First-principles data

MACE-MPA-0 (machine-learned potential) run on Au2Sr2PAs [P-6m2, hexagonal], Au(As)⁰ defect, relative to the pure elements, supercell of 24 atoms finished: E_f = 1.43 eV
r2SCAN meta-GGA run on AuSrP [P213, cubic], (110) surface, t_film = 9.3 Å finished: electron affinity (EA) = 1.84 eV